Computed values

SrYbH2Cl2 in P4mm, No. 99 | r²SCAN | electrons per atom (filled shells, Cl 3p) 5.5 | band centre from the valence band top (filled shells, Cl 3p) -6.41 eV
BaPdGe in P2_13, No. 198 | r²SCAN | permittivity at 633 nm (ε1) 4.6 | permittivity at 633 nm (ε2) 17
TbPdSb2 in P4/nmm, No. 129 | r²SCAN | mean Bader basin volume (Tb) 17.7 Å³ | mean Bader basin volume (Pd) 19.3 Å³ | mean Bader basin volume (Sb) 28.5 Å³
KTl2Np3S8 in R3m | r2SCAN+rVV10 | net magnetic moment 0.57 μB per atom
C7H8CuIN2O in P-1, No. 2 | r2SCAN+rVV10 shifted to the HSE06 gap | refractive index at long wavelengths 1.93 | electronic permittivity 3.72 | refractive index at 589 nm 2.02 | birefringence at long wavelengths 0.311 | birefringence at 589 nm 0.367 | Abbe number 9.3
silicon diphosphate (SiP2O7) in P-1, No. 2 | r²SCAN | formation energy -2.51 eV per atom
CsMnAmSe3 in Cmcm, No. 63 | r2SCAN+rVV10 | nearest neighbours (Mn–Se) 2.48 Å | nearest neighbours (Am–Se) 2.93 Å | nearest neighbours (Cs–Se) 3.61 Å
Cs2Ni2RhS4 in Fmmm, No. 69 | HSE | calculated band gap 1.37 eV
TlInCr2O8 in P-3m1, No. 164 | r²SCAN | field gradient Vzz (Cr) -0.62 ×10²¹ V/m² | field gradient's asymmetry (Cr) 0.00 | quadrupole coupling size (Cr) 2.23 MHz | highest NQR line (Cr) 1.12 MHz
Pd7Ga in Fm-3m | r²SCAN | unscreened plasma energy of free electrons 4.37 eV | lowest plasmon 22.61 eV | plasmonic quality −ε1/ε2 at 633 nm 0.79 | sunlight absorbed by an opaque piece 28 % | daylight through a 10 nm film 25 % | mean interband ε2 from 800 to 2500 nm 71
Ba2Pt5Ga4 in Fmmm, No. 69 | r²SCAN | states at the Fermi level 0.32 per eV per atom
BaPd4SnP2 in P4/mmm, No. 123, 119Sn Mössbauer spectrum | r²SCAN | isomer shift against CaSnO3 or SnO2 (Sn) 1.93 mm/s | quadrupole splitting (Sn) 0.39 mm/s | field gradient Vzz (Sn) -4.65 ×10²¹ V/m² | field gradient's asymmetry (Sn) 0.00
Na2ZnSnO4 in P2/m, No. 10 | r²SCAN | volume 11.4 Å³ per atom
C17H17N3O3 in P-1, No. 2 | r2SCAN+rVV10 | hole mass (along a) 3.5 m_e | hole mass (along b) 10 m_e | hole mass (normal to the ab plane) 25 m_e
HgCoPu2O8 in Cmmm, No. 65 | r2SCAN+U | electrons per atom (filled shells, Hg 5d) 9.7 | band centre from the valence band top (filled shells, Hg 5d) -5.42 eV | electrons per atom (filled shells, Co 3d) 7.1 | band centre from the valence band top (filled shells, Co 3d) -2.98 eV | electrons per atom (filled shells, Pu 6d) 1.5 | band centre from the valence band top (filled shells, Pu 6d) -3.97 eV
FeB in Cmcm | r²SCAN | mean Bader basin volume (Fe) 8.8 Å³ | mean Bader basin volume (B) 7.3 Å³
LaZn4 in Cmcm, No. 63 | r²SCAN | shear modulus 33.9 GPa | Young's modulus 88.3 GPa | Poisson ratio 0.30 | density 6.87 g/cm³ | hydrostatic bulk modulus 74.8 GPa | universal anisotropy index 0.66
V2WRu in P4/mmm, No. 123 | r²SCAN | volume 13.9 Å³ per atom
YPd2CuAl4 in R-3m, No. 166 | r²SCAN | electrons per atom (filled shells, Y 4d) 2.1 | band centre from the Fermi level (filled shells, Y 4d) -1.73 eV | electrons per atom (filled shells, Pd 4d) 9.3 | band centre from the Fermi level (filled shells, Pd 4d) -4.07 eV | electrons per atom (filled shells, Cu 3d) 9.7 | band centre from the Fermi level (filled shells, Cu 3d) -4.02 eV
La2FeSi2 in C2/m, No. 12 | r²SCAN | log moment slope with log volume 0.78 | hydrostatic bulk modulus 62.2 GPa
SrBiBSe4 in C2/m, No. 12 | r2SCAN+rVV10 shifted to the HSE06 gap | calculated onset above band gap 0.54 eV | onset of direct absorption at 10 per μm 2.56 eV | direct absorption at 589 nm 0.039 per μm | efficiency of an ideal solar cell 0.5 μm thick by direct absorption 12.7 %
AcAgO2 in P6_3/mmc, No. 194 | HSE | calculated band gap 3.95 eV
RbCaUBr6 in P-31c | r2SCAN+U | distance to the next valence band of its spin 0.00 eV | distance to the valence top of the other spin 2.54 eV
Ag2HgGeS4 in I-42m, No. 121 | HSE | calculated least direct gap 1.23 eV | calculated band gap with spin-orbit coupling 1.21 eV | calculated least direct gap with spin-orbit coupling 1.21 eV